{"formula": "a-SiO2 with 4.1 surface OH sites per nm²", "case": "band of the Si-O stretch of O bonded to Hf and Si (mixed with the symmetric Hf-O stretch of O bonded to Hf and Si; the higher in wavenumber of 2 such; one mode per cell) at the reacting site after the step O-H* + O-HfBr3* → (O)2HfBr2* + HBr (earlier: HfBr4 binds at O-H and loses Br as HBr), cell area 1.5 nm²", "xc": "r2SCAN+rVV10", "remark": "not checked against measurements; one small patch, and a learned potential made the glass; the product may have lower forms", "infrared intensity (per cell, field normal to the surface) [km/mol]": 290}